[ωB97M-V//ωB97X-D3(BJ)] non-resonant production of the fragment ion pair Fe⁺ + OH⁻ by electron impact on gaseous Fe(OH) (remark: not checked against measurements; a ground state's spin is unsure): thermochemical threshold at 0 K = 9.59 eV
[LAK on r2SCAN geometries] In2O3 in the amorphous state, O atom (bonded to 3 In; 2.86 Å from the defect) at interstitial H (charge -1; as H on metal; nearest metals In at 1.8 Å, In at 2.0 Å, In at 2.8 Å, In at 3.2 Å and In at 3.3 Å) (remark: such values missed their lab check; a learned potential made the glass; usually not the lowest form at this charge; the sign means little, as η is near 1): nuclear quadrupole coupling constant C_Q of ¹⁷O = 5.50 MHz
[RPA@PBEsol//r2SCAN+rVV10] hydroxylated α-Al2O3(0001) (15.3 bridging OH per nm²) with adsorbed MoOCl4, molecular adsorption, coverage 0.73 nm⁻² (remark: not checked against measurements; a bond of the surface opens): adsorption energy (negative if bound) = -0.50 eV
[DFT-r2SCAN] amorphous indium gallium zinc oxide with an atomic ratio of In:Ga:Zn = 3:1:2, 12 O atoms (those within 4 Å of the defect) at an O vacancy holding one H (charge -1; as H on metal; the missing O was bonded to 1 In, 1 Ga and 2 Zn; nearest metals Zn at 1.9 Å, Ga at 1.9 Å, Zn at 2.4 Å, In at 3.2 Å and Ga at 3.4 Å) (remark: not checked against measurements; a learned potential made the glass; it may ionize in a larger cell; metals trap two of the electrons, and in HSE06 such forms are almost never as stable as charge +1; without the cell's charged background, about 0.2 eV higher per unit of positive charge): mean O 1s ΔBE (initial state, same atoms, defective minus defect-free) = 0.02 eV
[r2SCAN+rVV10] unpassivated Al(111) surface, reaction MoCl5 → MoCl4* + Cl* (dissociative adsorption), 1.10 nm² simulation cell: TS bond length of the Mo–Cl bond that is cleaved = 3.56 Å, lower bound on the TS imaginary frequency = 56 cm^-1
[r2SCAN+rVV10] acetylacetone (enol) adsorbed on amorphous SiO2 with 4.1 OH per nm², molecular adsorption, coverage 0.69 nm⁻² (remark: one small patch, and a learned potential made the glass; the surface is metastable, as it has a lower form): shortest donor-H-to-acceptor distance in O-H···O hydrogen bonds from the surface = 1.68 Å, largest change in C-O bond length on adsorption = 0.020 Å, largest C-C bond length change upon adsorption = -0.011 Å
[DFT-r2SCAN] InGaZnO4 in the amorphous state, Ga atom (bonded to 4 O; 3.22 Å from the defect) at interstitial H (charge -1; as a hydroxyl; nearest metals Ga at 2.4 Å, Ga at 2.5 Å, Zn at 2.8 Å, Ga at 2.9 Å and Ga at 3.1 Å) (remark: not checked against measurements; a learned potential made the glass; metals trap two of the electrons, and in HSE06 such forms are almost never as stable as charge +1; without the cell's charged background, about 0.2 eV higher per unit of positive charge; with the core hole its sign may differ): ΔEB(Ga 1s, initial state) with respect to the pristine-film Ga average = 0.50 eV, Ga 1s binding energy shift in the initial-state approximation, relative to the same atom without the defect = 0.11 eV
[r2SCAN with a full core hole] amorphous indium gallium oxide with an atomic In:Ga ratio of 1:1, O atom (neighbours Ga at 1.84 Å (which has 4 O), Ga at 1.84 Å (4 O), In at 2.08 Å (5 O)), sample 4, generated by quenching, no defect introduced, smeared by 1 eV, energy axis anchored to the peak position measured for ZnO (remark: not checked against measurements; a learned potential made the glass): O K-edge σ_abs at peak 1 of 2 = 1.22 Mb, O K-edge absorption cross section at the 2nd of 2 peaks = 0.79 Mb